{"formula": "a (001) superlattice of rock-salt MgO and ZnO", "case": "2 and 1 cation planes in turn, stress-free, space group I4/mmm, pseudocubic axes a ≤ b", "xc": "r2SCAN+rVV10", "remark": "this method missed its lab check", "a-axis soft-mode frequency [cm-1]": 356, "soft-mode wavenumber along b [cm-1]": 356, "c-axis soft-mode frequency [cm-1]": 261, "Δε_soft/ε_ion along a": 0.83, "relative contribution of the soft mode to the lattice dielectric constant along b": 0.83, "fraction of the c-axis ionic permittivity due to the soft mode": 0.36}
{"formula": "BaZrO₃ in the perovskite structure with 1 H_i and 1 Zr-site Sc per 8 f.u.", "case": "lowest-energy ordering sampled, stress-free Pm structure, pseudocubic axes labeled so that a ≤ b ≤ c", "xc": "DFT-LDA", "remark": "the same calculation in r2SCAN+rVV10 missed its lab check", "a-axis soft-mode frequency [cm-1]": 117, "soft-mode wavenumber along b [cm-1]": 106, "c-axis soft-mode frequency [cm-1]": 137, "Δε_soft/ε_ion along a": 0.15, "relative contribution of the soft mode to the lattice dielectric constant along b": 0.22, "fraction of the c-axis ionic permittivity due to the soft mode": 0.26}
{"formula": "(001)-stacked superlattice of perovskite-structured SrTiO₃ and LaScO₃", "case": "period of 1 and 1 cation planes, no applied stress, Pc, pseudocubic lattice vectors with a ≤ b", "xc": "DFT-LDA", "remark": "the same calculation in r2SCAN+rVV10 missed its lab check; the cell is polar, so this may be a frozen ferroelectric's response; omits the quantum motion that keeps real SrTiO3 non-polar", "a-axis soft-mode frequency [cm-1]": 118, "soft-mode wavenumber along b [cm-1]": 118, "c-axis soft-mode frequency [cm-1]": 65, "Δε_soft/ε_ion along a": 0.11, "relative contribution of the soft mode to the lattice dielectric constant along b": 0.11, "fraction of the c-axis ionic permittivity due to the soft mode": 0.13}
{"formula": "Ca-alloyed RP Sr₄Ti₃O₁₀ (1 Sr → Ca per 2 f.u.)", "case": "stress-relaxed, space-group P1, aristotype Ruddlesden-Popper axes labelled so that a ≤ b", "xc": "r2SCAN+rVV10", "remark": "this method missed its lab check; the cell is polar, so this may be a frozen ferroelectric's response", "a-axis soft-mode frequency [cm-1]": 76, "soft-mode wavenumber along b [cm-1]": 87, "c-axis soft-mode frequency [cm-1]": 187, "Δε_soft/ε_ion along a": 0.15, "relative contribution of the soft mode to the lattice dielectric constant along b": 0.19, "fraction of the c-axis ionic permittivity due to the soft mode": 0.17}
{"formula": "anatase TiO2 with 1 P for Ti and 1 N for O in 16 formula units", "case": "lowest arrangement found, stress-free, space group P1, the ideal anatase cell's axes a ≤ b", "xc": "r2SCAN+rVV10", "remark": "this method missed its lab check; the cell is polar, so this may be a frozen ferroelectric's response", "a-axis soft-mode frequency [cm-1]": 268, "soft-mode wavenumber along b [cm-1]": 233, "c-axis soft-mode frequency [cm-1]": 327, "Δε_soft/ε_ion along a": 0.10, "relative contribution of the soft mode to the lattice dielectric constant along b": 0.12, "fraction of the c-axis ionic permittivity due to the soft mode": 0.15}
{"formula": "anatase TiO2 with 1 Ga for Ti and 1 Sb for Ti in 16 formula units", "case": "lowest arrangement found, stress-free, space group Pm, the ideal anatase cell's axes a ≤ b", "xc": "DFT (PBEsol)", "remark": "the same calculation in r2SCAN+rVV10 missed its lab check", "a-axis soft-mode frequency [cm-1]": 241, "soft-mode wavenumber along b [cm-1]": 237, "c-axis soft-mode frequency [cm-1]": 304, "Δε_soft/ε_ion along a": 0.52, "relative contribution of the soft mode to the lattice dielectric constant along b": 0.15, "fraction of the c-axis ionic permittivity due to the soft mode": 0.11}
{"formula": "perovskite BaTiO3 with 4 Pb for Ba in 8 formula units", "case": "one quasi-random cell, stress-free, space group P42mc, pseudocubic axes a ≤ b ≤ c", "xc": "DFT-LDA", "remark": "the same calculation in r2SCAN+rVV10 missed its lab check; the cell is polar, so this may be a frozen ferroelectric's response", "a-axis soft-mode frequency [cm-1]": 49, "soft-mode wavenumber along b [cm-1]": 49, "c-axis soft-mode frequency [cm-1]": 81, "Δε_soft/ε_ion along a": 0.17, "relative contribution of the soft mode to the lattice dielectric constant along b": 0.17, "fraction of the c-axis ionic permittivity due to the soft mode": 0.20}
{"formula": "perovskite SrHfO3 with 1 Zn for Sr in 8 formula units", "case": "stress-free, space group Pm, pseudocubic axes a ≤ b ≤ c", "xc": "DFT (PBEsol)", "remark": "the same calculation in r2SCAN+rVV10 missed its lab check", "a-axis soft-mode frequency [cm-1]": 90, "soft-mode wavenumber along b [cm-1]": 181, "c-axis soft-mode frequency [cm-1]": 184, "Δε_soft/ε_ion along a": 0.10, "relative contribution of the soft mode to the lattice dielectric constant along b": 0.28, "fraction of the c-axis ionic permittivity due to the soft mode": 0.18}
{"formula": "perovskite CaTiO3 with 1 Mg for Ti and 1 W for Ti in 8 formula units", "case": "lowest arrangement found, stress-free, space group P1, pseudocubic axes a ≤ b ≤ c", "xc": "DFT-LDA", "remark": "the same calculation in r2SCAN+rVV10 missed its lab check; the cell is polar, so this may be a frozen ferroelectric's response", "a-axis soft-mode frequency [cm-1]": 71, "soft-mode wavenumber along b [cm-1]": 96, "c-axis soft-mode frequency [cm-1]": 74, "Δε_soft/ε_ion along a": 0.35, "relative contribution of the soft mode to the lattice dielectric constant along b": 0.43, "fraction of the c-axis ionic permittivity due to the soft mode": 0.14}
{"formula": "perovskite BaTiO₃:Na,Nb (1 Na_Ba + 1 Nb_Ti per 8 f.u.)", "case": "single SQS, zero stress, space group R3m, pseudocubic axes a ≤ b ≤ c", "xc": "DFT-LDA", "remark": "the same calculation in r2SCAN+rVV10 missed its lab check; the cell is polar, so this may be a frozen ferroelectric's response", "a-axis soft-mode frequency [cm-1]": 87, "soft-mode wavenumber along b [cm-1]": 87, "c-axis soft-mode frequency [cm-1]": 87, "Δε_soft/ε_ion along a": 0.11, "relative contribution of the soft mode to the lattice dielectric constant along b": 0.11, "fraction of the c-axis ionic permittivity due to the soft mode": 0.11}
{"formula": "(In, Li) co-doped anatase TiO₂ (1 In_Ti + 1 Li_i in 16 f.u.)", "case": "most favorable arrangement found, P1 symmetry, no external stress, a ≤ b in the ideal anatase frame", "xc": "DFT (PBEsol)", "remark": "the same calculation in r2SCAN+rVV10 missed its lab check; functionals give different space groups; the cell is polar, so this may be a frozen ferroelectric's response", "a-axis soft-mode frequency [cm-1]": 112, "soft-mode wavenumber along b [cm-1]": 60, "c-axis soft-mode frequency [cm-1]": 301, "Δε_soft/ε_ion along a": 0.13, "relative contribution of the soft mode to the lattice dielectric constant along b": 0.15, "fraction of the c-axis ionic permittivity due to the soft mode": 0.14}
{"formula": "perovskite SrTiO₃:Bi,Sc (4 Bi_Sr + 4 Sc_Ti per 8 f.u.)", "case": "one SQS supercell, zero stress, Cc symmetry, a_pc ≤ b_pc ≤ c_pc", "xc": "r2SCAN+rVV10", "remark": "this method missed its lab check; the cell is polar, so this may be a frozen ferroelectric's response; omits the quantum motion that keeps real SrTiO3 non-polar", "a-axis soft-mode frequency [cm-1]": 49, "soft-mode wavenumber along b [cm-1]": 55, "c-axis soft-mode frequency [cm-1]": 55, "Δε_soft/ε_ion along a": 0.29, "relative contribution of the soft mode to the lattice dielectric constant along b": 0.09, "fraction of the c-axis ionic permittivity due to the soft mode": 0.09}